Computed values

r²SCAN gives Pt2PaLaGe2 [P-3m1] an EFG tensor eigenvalue Vzz for Pt of 43.4 ×10²¹ V/m² and an asymmetry parameter η of the Pt EFG tensor of 0.00.
r²SCAN+rVV10 gives LaS [P63/mmc] an EFG tensor eigenvalue Vzz for La of -0.15 ×10²¹ V/m², an asymmetry parameter η of the La EFG tensor of 0.00, an unsigned quadrupole coupling constant (QCC) of La of 0.768 MHz, a highest pure quadrupole resonance frequency of lanthanum of 0.164 MHz, an EFG tensor eigenvalue Vzz for S of -1.09 ×10²¹ V/m² and an asymmetry parameter η of the S EFG tensor of 0.00.
r²SCAN gives IrRuYSi2 [I-4m2] an EFG tensor eigenvalue Vzz for Ru of 1.37 ×10²¹ V/m², an unsigned quadrupole coupling constant (QCC) of Ru of 15.3 MHz and a highest pure quadrupole resonance frequency of ruthenium of 4.58 MHz.
r²SCAN predicts that InLa5Ge2 [I4/mcm] has an EFG tensor eigenvalue Vzz for In of -0.69 ×10²¹ V/m², an asymmetry parameter η of the In EFG tensor of 0.00, an unsigned quadrupole coupling constant (QCC) of In of 12.9 MHz, a highest pure quadrupole resonance frequency of indium of 2.14 MHz, an EFG tensor eigenvalue Vzz for Ge of 4.85 ×10²¹ V/m² and an asymmetry parameter η of the Ge EFG tensor of 0.89.
r²SCAN+rVV10 predicts that AuRbCsCl [R3m] has an EFG tensor eigenvalue Vzz for Au of 1.85 ×10²¹ V/m², an asymmetry parameter η of the Au EFG tensor of 0.00, an unsigned quadrupole coupling constant (QCC) of Au of 24.5 MHz and a highest pure quadrupole resonance frequency of gold of 12.2 MHz.
r²SCAN+rVV10 predicts that Au2AgGeSe4 [I222] has an EFG tensor eigenvalue Vzz for Ag of -1.09 ×10²¹ V/m², an asymmetry parameter η of the Ag EFG tensor of 0.15, an EFG tensor eigenvalue Vzz for Au of -36.6 ×10²¹ V/m², an asymmetry parameter η of the Au EFG tensor of 0.01, an unsigned quadrupole coupling constant (QCC) of Au of 484 MHz and a highest pure quadrupole resonance frequency of gold of 242 MHz.
r²SCAN predicts that AgPtCa6Sr2 [Fm-3m] has an EFG tensor eigenvalue Vzz for Sr of 0.00 ×10²¹ V/m², an EFG tensor eigenvalue Vzz for Ca of -3.97 ×10²¹ V/m², an asymmetry parameter η of the Ca EFG tensor of 0.00, an unsigned quadrupole coupling constant (QCC) of Ca of 3.92 MHz, a highest pure quadrupole resonance frequency of calcium of 0.840 MHz and an EFG tensor eigenvalue Vzz for Pt of 0.00 ×10²¹ V/m².
r²SCAN gives Zn3PtNb12 [Pmmm] an EFG tensor eigenvalue Vzz for Pt of 2.40 ×10²¹ V/m² and an asymmetry parameter η of the Pt EFG tensor of 0.66.
r²SCAN+rVV10 gives PtAgSb6 [C2/m] an EFG tensor eigenvalue Vzz for Pt of 2.76 ×10²¹ V/m², an asymmetry parameter η of the Pt EFG tensor of 0.54 and an asymmetry parameter η of the Ag EFG tensor of 0.16.
r²SCAN predicts that Hf3Au2Al [Fd-3m] has an EFG tensor eigenvalue Vzz for Hf of -20.6 ×10²¹ V/m², an asymmetry parameter η of the Hf EFG tensor of 0.17, an unsigned quadrupole coupling constant (QCC) of Hf of 1682 MHz, a highest pure quadrupole resonance frequency of hafnium of 359 MHz, an EFG tensor eigenvalue Vzz for Au of 14.6 ×10²¹ V/m² and an asymmetry parameter η of the Au EFG tensor of 0.00.
r²SCAN gives Cu4Pt2Pd5 [C2/m] an EFG tensor eigenvalue Vzz for Pt of -1.99 ×10²¹ V/m² and an asymmetry parameter η of the Pt EFG tensor of 0.35.
r²SCAN gives Sn4Ir3RhLa2 [P-4m2] an EFG tensor eigenvalue Vzz for Rh of -0.48 ×10²¹ V/m².
r²SCAN+rVV10 gives AuRb2H [Cmcm] an EFG tensor eigenvalue Vzz for Au of 19.6 ×10²¹ V/m², an asymmetry parameter η of the Au EFG tensor of 0.23, an unsigned quadrupole coupling constant (QCC) of Au of 259 MHz and a highest pure quadrupole resonance frequency of gold of 131 MHz.
r²SCAN gives AuRhTi [Cmcm] an EFG tensor eigenvalue Vzz for Au of 12.3 ×10²¹ V/m², an asymmetry parameter η of the Au EFG tensor of 0.83, an unsigned quadrupole coupling constant (QCC) of Au of 163 MHz and a highest pure quadrupole resonance frequency of gold of 90.4 MHz.
r²SCAN predicts that AuCuSb [P4/nmm] has an EFG tensor eigenvalue Vzz for Au of -3.84 ×10²¹ V/m², an asymmetry parameter η of the Au EFG tensor of 0.00, an unsigned quadrupole coupling constant (QCC) of Au of 50.8 MHz and a highest pure quadrupole resonance frequency of gold of 25.4 MHz.
r²SCAN predicts that Ir2TaMg [Pmmm] has an EFG tensor eigenvalue Vzz for Ir of 16.3 ×10²¹ V/m², an asymmetry parameter η of the Ir EFG tensor of 0.59, an unsigned quadrupole coupling constant (QCC) of Ir of 322 MHz and a highest pure quadrupole resonance frequency of iridium of 170 MHz.